Calculated properties

With PBEsol+D3(BJ), we obtain for the (001) surface of Mg3Zn2O5 (Immm) (22.5 Å film) an ionization potential of 4.30 eV.

With PBE, we obtain for a (010)-oriented TiTaO₄ surface (Cmmm) (3.4 Å slab) an ionization potential of 5.53 eV.

Calculations on the (110) surface of AlSb (F-43m) (8.7 Å film) with r2SCAN yield an ionization potential of 5.11 eV. In the lab, the (110) surface of AlSb (F-43m) shows an ionisation energy of 5.22 eV (single crystal, (110) face, 2e+17 carriers per cm³, 300 K, p-type, photoemission threshold).

Calculations on a (112̄0)-oriented HgCdAsI surface (R3m) (4.4 Å slab) with LDA yield an ionization potential of 5.77 eV.

With PBE, we obtain for the (11-20) surface of CuInO2 (P3m1) (5.2 Å film) an ionization potential of 4.67 eV.

Calculations on a (101̄0)-oriented NbSiC₂ surface (P6₃mc) (5.5 Å slab) with PBEsol yield an ionization potential of 5.13 eV.

Calculations on a (110) film of MgZnO2 (about 8 Å thick ({100} on the underlying cubic axes), with Sn for the outermost Zn) with HSE06@PBE yield an ionization potential of 5.82 eV.

With r2SCAN, we obtain for a (112̄0)-oriented GaIn₂PAs₂ surface (P3m1) (4.2 Å slab) an ionization potential of 5.55 eV.

With PBE, we obtain for a (112̄0)-oriented Cd₃SeTe₂ surface (P3m1) (4.6 Å slab) an ionization potential of 5.53 eV.

With SCAN, we obtain for a (010)-oriented Zn₂Na₂S₃ surface (P2₁/c) (7.1 Å slab) an ionization potential of 5.04 eV.

With HSE06, we obtain for the (110) surface of chalcopyrite CuGaSe2 (I-42d) (5.9 Å film) an ionization potential of 6.00 eV.

Calculations on a (100)-oriented tetragonal ZrO₂ surface (5.4 Å slab) with PBE yield an ionization potential of 4.95 eV.

With LDA, we obtain for an isolated sheet of Sb₃GaSe₄Te₂ (Cm) (1 layer thick) (remark: doubtful) an ionization potential of 5.06 eV.

With PBE, we obtain for a sheet of Nb2W2Te3Se5 (remark: doubtful) an ionization potential of 5.18 eV.

With PBE+rVV10L, we obtain for a (001)-oriented scheelite ZrGeO₄ surface (10.5 Å slab) an ionization potential of 7.54 eV.

Calculations on a (0001) thin film of Si₃N₄ (thickness: approx. 7 Å) with SCAN yield an ionization potential of 5.95 eV.